Simulation summary

[r2SCAN, of the electrons alone, at long wavelengths] Li2MgSiO4 [I-42m]: RI = 1.620, double refraction = 0.010